When AlB$_2$N$_3$ [I$\bar{4}$m2, No. 119] (+0.75% biaxial strain in the (110) plane) is calculated with PBEsol+D3(BJ), the strain energy E$_s$ is 1.447 meV per atom and the mean in-plane stress σ$_∥$ (positive = tensile) is 4.228 GPa.
When Al$_3$NAs$_2$ [I$\bar{4}$m2, No. 119] (-0.75% uniaxial strain along [110]) is calculated with AM05, the strain energy E$_s$ is 0.358 meV per atom and the uniaxial stress (tension positive) is -0.849 GPa.
We ran PET-MAD-S 1.6 (machine-learned potential) on Mg$_3$Te$_2$S [Cc, No. 9] (+1.5% biaxial strain in the (001) plane, other dimensions held) and found that its strain energy E$_s$ is 4.004 meV per atom and its mean in-plane stress σ$_∥$ (positive = tensile) is 1.410 GPa.
We ran rigid-ion Morse (force field) on ZnAl2O4 spinel [Fd-3m] (-1.5% uniaxial strain along [111]) and found that its strain energy E$_s$ is 2.119 meV per atom and its uniaxial stress (tension positive) is -4.809 GPa.
We ran Tersoff (force field) on Ge$_3$Si [R3m, No. 160] (+2% biaxial strain in the (0001) plane, other dimensions held) and found that its strain energy E$_s$ is 10.81 meV per atom and its mean in-plane stress σ$_∥$ (positive = tensile) is 3.781 GPa.
When 4H-zinc sulfide (+6.75% shear strain between [1-100] and [11-20]) is calculated with Stillinger-Weber (force field), the strain energy E$_s$ is 7.447 meV per atom and the shear component of the stress tensor is 2.053 GPa.
We ran MACE-MPA-0 (machine-learned potential) on Cr$_4$TaTi [F$\bar{4}$3m, No. 216] (-1% biaxial strain in the (110) plane) and found that its strain energy E$_s$ is 2.330 meV per atom and its mean in-plane stress σ$_∥$ (positive = tensile) is -2.737 GPa.
We ran N12 on ZnMgCd$_4$Se$_5$Te [Cm, No. 8] (-3% biaxial strain in the (001) plane) and found that its strain energy E$_s$ is 11.69 meV per atom and its mean in-plane stress σ$_∥$ (positive = tensile) is -2.114 GPa.
We ran r2SCAN+D3(BJ) on In$_2$Sb$_2$S$_3$Se$_3$ [R3m, No. 160] (+1% biaxial strain in the (0001) plane) and found that its strain energy E$_s$ is 1.756 meV per atom and its mean in-plane stress σ$_∥$ (positive = tensile) is 1.123 GPa.
When CaGe3S4 [Pm] (+2.4% biaxial strain in the (010) plane, other dimensions held) is calculated with rVV10, the strain energy E$_s$ is 7.375 meV per atom and the mean in-plane stress σ$_∥$ (positive = tensile) is 2.035 GPa.
When HgMg$_3$Se$_4$ [P$\bar{4}$3m, No. 215] (+0.8% biaxial strain in the (111) plane) is calculated with PET-MAD-S 1.6 (machine-learned potential), the strain energy E$_s$ is 0.955 meV per atom and the mean in-plane stress σ$_∥$ (positive = tensile) is 0.694 GPa.
When AlGa$_3$N$_4$ [P$\bar{4}$3m, No. 215] (+1.6% uniaxial strain along [001], other dimensions held) is calculated with MACE-MPA-0 (machine-learned potential), the strain energy E$_s$ is 2.103 meV per atom and the uniaxial stress (tension positive) is 3.709 GPa.
When YLaK$_2$O$_4$ [P2/m, No. 10] (+3.38% shear strain between [010] and [001]) is calculated with SevenNet-0 (machine-learned potential), the strain energy E$_s$ is 1.684 meV per atom and the shear component of the stress tensor is 0.903 GPa.
When theta-alumina (-0.5% uniaxial strain along [010]) is calculated with SevenNet-0 (machine-learned potential), the strain energy E$_s$ is 0.230 meV per atom and the uniaxial stress (tension positive) is -1.529 GPa.
When wurtzite ZnO [P63mc] (-2.4% biaxial strain in the (10-10) plane) is calculated with r2SCAN, the strain energy E$_s$ is 7.814 meV per atom and the mean in-plane stress σ$_∥$ (positive = tensile) is -4.357 GPa.
We ran r2SCAN+rVV10 on SnPb$_4$Te$_5$ [R$\bar{3}$m, No. 166] (-2% biaxial strain in the (0001) plane) and found that its strain energy E$_s$ is 5.792 meV per atom and its mean in-plane stress σ$_∥$ (positive = tensile) is -1.385 GPa.